## silicon tetrahydride (C2/c), P = 2 GPa
r2SCAN+D3(BJ) results
volume: 9.8 Å³ per atom

## InTe2 (P-3m1), +0.5% biaxial strain in the (10-10) plane
MACE-MPA-0 (machine-learned potential) results
remark: doubtful: this method may have relaxed the cell to another structure than the given one
volume: 30.9 Å³ per atom

## In₄Ga₃P₃As₄ (R3m)
r2SCAN results
volume: 24.9 Å³ per atom

## Nb6GaBi (Pm-3)
SCAN results
volume: 18.4 Å³ per atom